First-principles data

α-cristobalite SiO₂(101) with a single-silanol density of 4.9 nm⁻², band of the bend of CH bonded to two C and Ir (the highest in wavenumber of 5 such; 3 modes per cell) at the reacting site after the step O-H* + Ir(MeCp)(chd) → O-Ir(chd)* + MeCpH (chd = 1,3-cyclohexadiene), 1.6 nm² per periodic cell
functional: rev-vdW-DF2
remark: such values missed their lab check in r2SCAN+rVV10; the product may have lower forms
intensity-weighted mean harmonic frequency: 1084 cm⁻¹

(benzene)(1,3-cyclohexadiene)ruthenium adsorbed on bare β-Mo2N(001), undissociated, 0.69 molecules/nm²
functional: r²SCAN+rVV10
remark: partly dissociated, with a bond stretched by over 18%; the surface is metastable, as it has a lower form
shortest Ru_ads–N_surf bond distance: 2.11 Å
largest change in Ru-C bond length on adsorption: 1.939 Å

freestanding (101)-oriented tetragonal Hf₀.₅Zr₀.₅O₂ (P42/nmc) thin film with a thickness of 5 cation layers, 3.6 × 3.6 × 5.2 Å cell setting, Hf/Zr ordered in alternate layers, substitutional NH on 4 O site(s) per 45 Å² of each surface
functional: one-shot HSE06 on r²SCAN+rVV10 orbitals and geometries
remark: not checked against measurements; sensitive to the arrangement of H; the k-mesh can miss a band edge
electron affinity from the bulk band edge for the surface with the higher vacuum level: 0.61 eV

wurtzite gallium mononitride [No. 186], P(N)-V(N) pair, spin magnetic moments of 0 and 1 μB in charge states +1 and 0, respectively, metastable in charge state +1
functional: HSE06
(+/0) donor level above the valence band: 2.69 eV
donor ionization energy (+/0): 0.52 eV

N on O's site in amorphous Ga-Zn oxide (Ga:Zn = 1:2)
functional: HSE06 (relaxed in HSE06)
remark: a learned potential made the glass; not checked against measurements, and a related check on crystals missed
site-to-site standard deviation of the effective correlation energy U: 0.53 eV

monoclinic HfO2 [P21/c], S on O's site next to a vacancy of O, charge +1, spin 1/2, on the O site with 3 Hf at a mean 2.08 Å and the O site with 3 Hf at a mean 2.08 Å, about C1 symmetry, nucleus: Hf with 6 O at 2.03 to 2.24 Å and 1 S at 3.24 Å, 3.43 Å from the atom with the most spin
functional: PBEsol on HSE06 geometries
net spin within the atom's Voronoi cell: 0.204 electrons

amorphous InGaZnO₄ with 6.9 OH/nm², band of the rock of SiH3 bonded to O (2 modes per cell) at the reacting site before the step O-H* + O-SiH3* → (O)2SiH2* + H2 (earlier: SiH3(NiPr2) binds at O-H and loses NiPr2 as HNiPr2), 1.2 nm² per periodic cell
functional: PBEsol
remark: not checked against measurements; one small patch, and a learned potential made the glass; rough, from few k-points
IR intensity per cell summed over both in-plane directions: 70 km/mol

amorphous In-Ga-Zn oxide (In:Ga:Zn = 2:1:1), O atom (bonded to 2 In, 1 Ga and 1 Zn; 2.79 Å from the defect) at an O vacancy with one H 3.7 Å away (charge -1; as H on metal; the missing O was bonded to 1 In, 1 Ga and 1 Zn; the metals nearest to the vacant site are In at 2.2 Å, In at 2.6 Å, Ga at 3.3 Å, Zn at 3.6 Å and Ga at 3.8 Å)
functional: r2SCAN
remark: such values missed their lab check; a learned potential made the glass; it may ionize in a larger cell; metals trap two of the electrons, and in HSE06 such forms are almost never as stable as charge +1; includes a lasting rearrangement of the glass
¹⁷O quadrupole coupling constant (C_Q): -1.11 MHz
quadrupolar asymmetry: 0.58